| formula | space group | system | theory | remark | result |
|---|---|---|---|---|---|
| Ta2MoPd | No. 123 | - | vdW-DF2 | - | density of states within about 0.2 eV of the Fermi energy 0.908 states/eV per atom; ⟨vF⟩ 3.956 10⁵ m/s |
| Al4N3P | Pmm2 | - | vdW-DF3-opt2 | - | density of states within about 0.2 eV of the Fermi energy 0.071 states/eV per atom |
| ordered Hf0.5ZrTi0.5N | No. 6 | - | r²SCAN+SOC | - | density of states within about 0.2 eV of the Fermi energy 0.438 states/eV per atom |
| TaNbSn | I4mm | - | AM05 | - | density of states within about 0.2 eV of the Fermi energy 0.485 states/eV per atom; ⟨vF⟩ 4.533 10⁵ m/s |
| Ca2YS3 | No. 164 | under uniaxial strain of +3% in the [0001] direction, other dimensions fixed | DFT (LDA) | - | density of states within about 0.2 eV of the Fermi energy 0.208 states/eV per atom; elastic strain energy 7.543 meV atom⁻¹; tension-positive uniaxial stress 3.771 GPa |
| ZrTi2N | No. 65 | - | OFR2 | - | density of states within about 0.2 eV of the Fermi energy 0.446 states/eV per atom; ⟨vF⟩ 3.600 10⁵ m/s |
| TaMo5 | Cmmm | - | DFT (LDA) | - | density of states within about 0.2 eV of the Fermi energy 0.528 states/eV per atom |
| Ta2Hf5 | No. 139 | - | optB88-vdW | - | density of states within about 0.2 eV of the Fermi energy 1.493 states/eV per atom |
| NbCo2 | No. 71 | - | PBEsol+SOC | - | density of states within about 0.2 eV of the Fermi energy 1.356 states/eV per atom; maximum site-projected spin moment 0.852 Bohr magnetons; largest magnitude of the atomic orbital moment μL 0.056 Bohr magnetons |
| PtCo3Al4 | P4/mmm | - | DFT (LDA) | - | density of states within about 0.2 eV of the Fermi energy 0.324 states/eV per atom |
| Ba2CoGa | No. 160 | under uniaxial strain of +1% in the [11-20] direction, other dimensions fixed | r²SCAN+rVV10 | - | density of states within about 0.2 eV of the Fermi energy 1.186 states/eV per atom; elastic strain energy 0.364 meV atom⁻¹; tension-positive uniaxial stress 0.311 GPa |
| Pd2PtSn | No. 123 | ε_biax = -3% in the (001) plane | LAK | doubtful: the average over energy may be far from the value at the Fermi level itself, and can even change the other way | density of states within about 0.2 eV of the Fermi energy 0.224 states/eV per atom |